Computed values

Calculations on the etch step (*O)2SiF2 + Cl2(g) → (*O)SiClF2 + *OCl (Cl2 breaking the Si-O back bond) on F-covered α-quartz SiO2(0001) at 9.7 F nm⁻² (periodic surface cell, 1.44 nm² in area) with transition-state theory on ωB97M-V//r²SCAN+rVV10 (remark: r2SCAN+rVV10 missed its lab check on barriers; a lower path may exist) yield a log10 of the rate of crossing the barrier in s⁻¹ (from the gas at 1 Torr, per free site, 25 °C) of -50.7, a log10 of the rate of crossing the barrier in s⁻¹ (from the gas at 1 Torr, per free site, 250 °C) of -28.1, a log10 of the rate of crossing the barrier in s⁻¹ (from the gas at 1 Torr, per free site, 600 °C) of -15.9, a log10 of the rate constant of crossing the barrier in s⁻¹ (from the adsorbed state, 25 °C) of -43.9 and a log10 of the rate constant of crossing the barrier in s⁻¹ (from the adsorbed state, 250 °C) of -20.2.